{"compound": "amorphous In-Ga-Zn-O (In:Ga:Zn = 2:1:1)", "system": "O atom (of a hydroxyl; neighbours Ga at 1.94 Å (which has 4 O), Zn at 2.19 Å (5 O), Zn at 2.31 Å (4 O); H at 0.973 Å; 0.97 Å from the defect) at interstitial H (charge +1; as a hydroxyl; nearest metals Zn at 2.4 Å, Ga at 2.5 Å, In at 2.7 Å, Zn at 2.8 Å and Ga at 3.1 Å)", "method": "r2SCAN", "remark": "such values missed their lab check; a learned potential made the glass", "C_Q (e²qQ/h) of ¹⁷O [MHz]": -5.94, "electric-field-gradient (EFG) asymmetry η": 0.76}
{"compound": "wurtzite-structure AlN containing 4.17 at.% calcium and 2.08 at.% vanadium relative to total cations", "system": "stress-free, one quasi-random Al45Ca2VN48 cell", "method": "HSE06", "static dielectric tensor component ε_11 = ε_22 at constant strain (3 ∥ c)": 8.30, "ε_zz (static, z ∥ c) at constant strain": 9.94}
{"compound": "NbAu2", "space_group": "P6/mmm", "system": "r2SCAN structure", "method": "PBEsol + Boltzmann transport with a constant relaxation time", "remark": "the same calculation in r2SCAN missed its lab check on Hall coefficients for a constant mean free path; the lattice has imaginary phonons at 295 K in one or more functionals; a component's sign depends on the scattering that is assumed; so anisotropic that a polycrystal's value can lie far from the mean", "ordinary R_H at 295 K (H ∥ a, low-field limit, negative if electron-like) [×10⁻¹⁰ m³/C]": 0.374, "ordinary Hall coefficient R_0 in the low-field limit (T = 295 K, H ∥ c, negative for electrons) [×10⁻¹⁰ m³/C]": 16.3, "directionally averaged low-field Hall coefficient R_0 at T = 295 K [×10⁻¹⁰ m³/C]": 5.69}
{"compound": "wurtzite aluminium nitride", "system": "V_N defect, net spin 1 μB at charge +2 and 0 μB at charge +1", "method": "HISS", "remark": "this method missed its lab check", "(+2/+1) CTL above the VBM [eV]": 1.49, "(+2/+1) CTL below the CBM [eV]": 5.13}